{"compound": "BaNi4O8", "space_group": "R-3m, no. 166", "system": "point defect Bi_Ni (site 1 of 2), Bi doping level: 25%", "method": "r2SCAN", "electronic DOS in a window of about ±0.4 eV centered on the Fermi energy [states/eV per atom]": 0.062, "DOS spin polarization near E_F [%]": 99.55, "total magnetic moment per cell [μ_B]": 3, "maximum atom-resolved spin moment [μ_B]": 0.874}
{"compound": "NbNi3", "space_group": "R-3m, no. 166", "method": "PET-OMat-S (machine-learned potential)", "arithmetic mean of the Voigt and Reuss shear moduli [GPa]": 67.85, "isotropic Young's modulus in the Voigt–Reuss–Hill (VRH) scheme [GPa]": 183.9, "single-crystal elastic constant C11 [GPa]": 319.8, "single-crystal elastic constant C12 [GPa]": 174.1, "single-crystal elastic constant C13 [GPa]": 149.8, "single-crystal elastic constant C33 [GPa]": 317.8}
{"compound": "Y3Au2Zn", "system": "(110) slab, slab thickness of about 13 Å", "method": "HISS", "electronic DOS in a window of about ±0.2 eV centered on the Fermi energy [states/eV per atom]": 0.519}
{"compound": "LaZr2Ir2", "space_group": "I4/mmm", "system": "(100) surface, 6.8 Å film", "method": "BEEF-vdW", "electronic DOS in a window of about ±0.2 eV centered on the Fermi energy [states/eV per atom]": 1.214}